amorphous In-Ga-Zn oxide (In:Ga:Zn = 2:2:1), O atom (bonded to 3 Ga and 1 Zn; 3.76 Å from the defect) at interstitial H (charge -1; as H on metal; nearest metals In at 1.9 Å, In at 2.0 Å, Ga at 2.8 Å, Ga at 3.0 Å and In at 3.3 Å) | DFT-r2SCAN (remark: not checked against measurements; a learned potential made the glass; usually not the lowest form at this charge; without the cell's charged background, about 0.2 eV higher per unit of positive charge; with the core hole its sign may differ) | initial-state O 1s core-level binding energy shift relative to the O average in the defect-free film 0.81 eV | O 1s binding energy shift in the initial-state approximation, relative to the same atom without the defect 0.10 eV
CoCp(CO)2 adsorbed on TiN(111), with a full layer of NH in the places of the next N, molecular adsorption, coverage 1.08 nm⁻² | vdW-DF2 (remark: not checked against measurements; an idealized termination) | adsorption energy, defined as E(adsorbate/surface) − E(surface) − E(free adsorbate) -0.57 eV
gaseous Hf(EtCp)(NMe2), name: (dimethylamido)(ethylcyclopentadienyl)hafnium | binary-encounter-Bethe (BEB) theory on Hartree-Fock orbitals with an ωB97M-V threshold (remark: not checked against measurements; Hartree-Fock's electronic state may differ from DFT's; spin-contaminated) | total cross section for ionization by electron impact at 50 eV 28.4 Å² | total cross section for ionization by electron impact at 70 eV 29.6 Å² | total cross section for ionization by electron impact at 100 eV 28.5 Å² | total cross section for ionization by electron impact at 200 eV 22.3 Å² | total cross section for ionization by electron impact at 500 eV 12.9 Å² | total cross section for ionization by electron impact at 1000 eV 7.82 Å²
native-oxide model for ruthenium consisting of a disordered RuO₂ layer on Ru(0001) with 3.8 OH per square nanometre, reaction pyridine → C5H5N* (in which its C bonds to the surface's O), 1.57 nm² periodic slab model | RPBE//r²SCAN+rVV10 (remark: r2SCAN+rVV10 missed its lab check on barriers; a higher saddle may lie on the way; its electronic state is in doubt; one patch of a glass that a learned potential made) | TS energy relative to separated reactants 1.62 eV
amorphous In-Ga-Zn-O (In:Ga:Zn = 1:3:2), O atom (bonded to 1 In, 1 Ga and 1 Zn at 1.82 to 2.17 Å), pristine, quenched model 2 | LAK on r²SCAN geometries (remark: such values missed their lab check; a learned potential made the glass) | ¹⁷O NMR quadrupolar coupling parameter C_Q 4.50 MHz
gas-phase dissociative ionization e⁻ + BMeBr2 → BMeBr + Br⁺ + 2 e⁻ | r²SCAN-D4//ωB97X-D3(BJ) (remark: not checked against measurements) | 0 K thermochemical threshold energy 16.10 eV
gas-phase reaction NCCHO → HCN + CO | r²SCAN+rVV10//PBE0-D3(BJ) (remark: the same calculation in ωB97M-V missed its lab check on main-group barriers) | ΔH‡ at 298 K for one step 258.1 kJ/mol
amorphous In-Ga-Zn-O (In:Ga:Zn = 2:1:2), O atom (bonded to 2 In and 2 Zn at 2.06 to 2.23 Å), pristine, quenched model 3 | r²SCAN with semicore states (remark: such values missed their lab check; a learned potential made the glass) | ¹⁷O NMR quadrupolar coupling parameter C_Q 2.69 MHz
[Cr(OH)(H₂O)₅]²⁺ complex in water, octahedral coordination, spin quartet | ωB97M-V/SMD//B3LYP-D4 with no outer waters | HOMO energy level (E_HOMO) -10.370 eV | E_LUMO (possibly a diffuse state) 0.119 eV | solvation free energy (continuum model) -966.4 kJ/mol | dipole moment μ about the centre of mass 5.95 D
amorphous In-Ga-Zn-O (In:Ga:Zn = 2:1:3), O atom (neighbours Ga at 1.86 Å (which has 4 O), Zn at 2.10 Å (4 O), Zn at 2.19 Å (4 O), In at 2.19 Å (5 O); 2.37 Å from the defect) at an O vacancy (charge 0; the missing O was bonded to 2 In, 1 Ga and 1 Zn; nearest metals In at 1.9 Å, In at 2.2 Å, Ga at 2.4 Å, Zn at 3.0 Å and Zn at 3.4 Å) | LAK on r²SCAN geometries (remark: such values missed their lab check; a learned potential made the glass; includes a lasting rearrangement of the glass) | ¹⁷O NMR quadrupolar coupling parameter C_Q -1.73 MHz | quadrupole asymmetry parameter η 0.64
HCOOH adsorbed on the Ru(0001) surface with 1.9 preadsorbed EtCp ligands per nm², periodic surface cell of 1.59 square nanometres | RPBE//rev-vdW-DF2 (remark: the same calculation in rev-vdW-DF2 missed its lab check on clean surfaces; the clean surface's cell may differ in width) | ΔΔE_ads vs. clean surface (positive = weaker binding) 0.28 eV
surface reaction N2H4(ads) → 2 NH2(ads) on Rh(111) with 1.3 preadsorbed acetylacetonate ligands per nm², 1.57 nm² cell, acac: acetylacetonate | RPBE//rev-vdW-DF2 | forward activation barrier from the adsorbed reactant 0.46 eV | reverse barrier referenced to the products adsorbed separately 1.50 eV